Crystal  Space group  Case  Method  Remark  Surface energy per unit area [J/m2]
orthorhombic MoSi2C3(010) surface  Imm2, orthorhombic  14.4-Å-thick slab  DFT (PBE)  doubtful: it includes the strain energy of another functional's geometry  1.57